DFT results

Au2ThRb2Te4 in No. 12 was studied in DFT (PBEsol), where its computed lowest direct band-gap energy E_dir equals 0.834 eV.
Within PBE0-1/3, AlZnPS in No. 160 (biaxial ε∥ = -1%, (10-10) plane) is found to have a computed lowest direct band-gap energy E_dir of 4.409 eV.
Cu2MgGeSe4 in No. 121 (+3% strain applied along the [001] axis) was studied in HSE06 hybrid DFT, where its computed lowest direct band-gap energy E_dir equals 1.239 eV, its E_strain equals 2.573 meV per atom and its uniaxial normal stress (compression negative) equals 1.291 GPa.
PtSn2Zr2S10 in No. 164 (1 GPa) was studied in HSE06+D3(BJ), where its computed lowest direct band-gap energy E_dir equals 1.791 eV.
LaTaO4 in Cmc21 (-1.2% biaxial strain in the (010) plane) was studied in RS-DDH+SOC, where its computed lowest direct band-gap energy E_dir equals 5.513 eV.
Sc2S2Te in No. 71 ((100) plane strained biaxially by +4.5%, remaining dimensions unchanged) was studied in r2SCAN meta-GGA, where its computed lowest direct band-gap energy E_dir equals 1.524 eV.
Al2S3 in Imm2 was studied in DSH, where its computed lowest direct band-gap energy E_dir equals 3.726 eV. In experiments on Al2S3 (P61), the band gap is 4.1 eV.
Hg2CdSSe2 in No. 36 was studied in r2SCANh, where its computed lowest direct band-gap energy E_dir equals 0.631 eV.
Within r2SCAN meta-GGA, Cd3STe2 in No. 5 is found to have a computed lowest direct band-gap energy E_dir of 0.564 eV.
ordered Hf0.5Zr0.5O2 in No. 14 was studied in r2SCAN meta-GGA, where its computed lowest direct band-gap energy E_dir equals 4.231 eV.
Within BEEF-vdW, cooperite (PtS) (-0.5% strain applied along the [100] axis) is found to have a computed lowest direct band-gap energy E_dir of 0.284 eV. Experimentally, unstrained PtS (P42/mmc) has a band gap of 0.64 eV (thermal gap).
8H-ZnS ((10-10) plane strained biaxially by -3.6%, remaining dimensions unchanged) was studied in HSE06 hybrid DFT, where its computed lowest direct band-gap energy E_dir equals 3.587 eV, its E_strain equals 30.46 meV per atom and its direction-averaged in-plane stress σip (positive for tension) equals -7.296 GPa. Measurements on unstrained ZnS (8H, P63mc) find a band gap of 3.83 eV.
SrLaBiS in R3m was studied in r2SCAN meta-GGA, where its computed lowest direct band-gap energy E_dir equals 0.806 eV.
BaSb2Al2O7 in No. 155 (-2.4% strain applied along the [11-20] axis) was studied in HSE06 hybrid DFT, where its computed lowest direct band-gap energy E_dir equals 4.648 eV.
ZnMg2S3 in No. 193 was studied in HSE06 hybrid DFT, where its computed lowest direct band-gap energy E_dir equals 3.303 eV.
TiBa2OS3 in No. 71 (constrained to the Ba2HfOS3 lattice) was studied in r2SCAN+D3(BJ), where its computed lowest direct band-gap energy E_dir equals 1.107 eV.